Computed values

Task: estimate the r²SCAN result for AlBNP in P3m1 (at a pressure of 5 GPa).
Answer: calculated E_gap 1.50 eV

Q: What does r²SCAN give for Cu₂CdSiSeTe₃ in Cm (-3% [100] uniaxial strain, lateral dimensions fixed)?
A: The calculated E_gap is 0.77 eV.

Task: estimate the HSE06+D3 result for Hf₃S₅Te in R3.
Answer: calculated E_gap 1.44 eV

Task: estimate the LDA+U+SOC result for WCl₃ in R3̄c (remark: doubtful: a missing or small moment may come from starting with too little spin, or none).
Answer: calculated E_gap 0.00 eV

Task: estimate the RS-DDH result for Sr₄PbO₅ in I4.
Answer: calculated E_gap 4.40 eV

Q: What does evGW@r2SCAN give for CdS in P4₂/mnm (-3.6% [110] uniaxial strain)?
A: The calculated E_gap is 2.52 eV.
As measured, unstrained CdS (hexagonal) has a band gap of 2.5 eV (direct, bulk).

Task: estimate the r²SCAN result for InAlS2 in C2/c (on the lattice of InAlSe2).
Answer: calculated E_gap 1.45 eV

Q: What does optB88-vdW give for Ba2AuIn3 in Cm (at 4 GPa)?
A: The calculated E_gap is 0.00 eV.

Task: estimate the OFR2 result for NiCuIn₄ in P4/mmm (in the unit cell of NiAuIn₄).
Answer: calculated E_gap 0.00 eV

Q: What does r²SCAN give for Ti₂CuAg₃ in P6̄m2 (biaxial ε_∥ = -1.5%, (112̄0) plane)?
A: The calculated E_gap is 0.00 eV.

Q: What does LDA give for bixbyite In₂O₃ (biaxial ε_∥ = +1.5%, (111) plane)?
A: The calculated E_gap is 0.87 eV.
When unstrained In2O3 (Ia-3) is measured, the band gap is 2.8 eV (indirect).

Task: estimate the r²SCAN result for RbLaSnBr₆ in P312 (under biaxial strain of +2% in the (112̄0) plane, other dimensions fixed).
Answer: calculated E_gap 3.47 eV

Task: estimate the HISS result for AgInSeS in I2₁2₁2₁.
Answer: calculated E_gap 1.78 eV

Q: What does HSE give for full-Heusler Co₂MnSb (at a pressure of 3 GPa)?
A: The calculated E_gap is 0.00 eV.

Task: estimate the rVV10 result for Ca₂Ga₂S₅ in P3̄m1.
Answer: calculated E_gap 0.46 eV

Task: estimate the HISS result for ZrTiV₂O₈ in P1.
Answer: calculated E_gap 3.49 eV